Calculated properties

formula & case & functional & remark & initial-state part of the Nb 3d5/2 shift (relative to Nb bonded to 5 Cl in gaseous NbCl5) [eV] \\
\hline
clean m-HfO$_2$(-111) & Nb atom (in Cl4Nb; bonded to 4 Cl, and to 2 O of the surface) of reacted NbCl5 (split into Cl4Nb (on Hf and O) and Cl (on Hf)), adsorbate coverage of 0.76 per nm² & r2SCAN ΔSCF on r2SCAN+rVV10 geometries & not checked against measurements; other products may be lower; less sure for a transition metal in a compound & -0.66 \\